Computed values

AM05 predicts that a B-for-Al substitution (site 1 of 2) in monoclinic In5Al2Sb7 (space group #8) (1 in 6) (remark: doubtful: it includes the strain energy of another functional's geometry) has a substitution energy of 2.21 eV. CAM-B3LYP predicts that N substituting for O (site 2 of 4) in Cs2Li2TiO4 (space group P-1) (1 in 16) has a theoretical HOMO-LUMO energy gap ΔEHL of 5.546 eV, a total spin moment per cell of 1 μ_B and a highest spin moment of any atom of 0.678 μ_B.